Compound  Symmetry  Case  Functional  Specific surface energy [J m⁻²]
rhombohedral ScHo3O6  R-3, rhombohedral  (21-31) facet  r²SCAN  1.4
SbAs3Te6  P21/m  (100) surface  r2SCAN+rVV10  0.2
hafnon (HfSiO4)  -  (310) facet  r2SCAN+rVV10  1.6
orthorhombic Bi2SeS2  Pnma, orthorhombic  (301) facet  r2SCAN+rVV10  0.3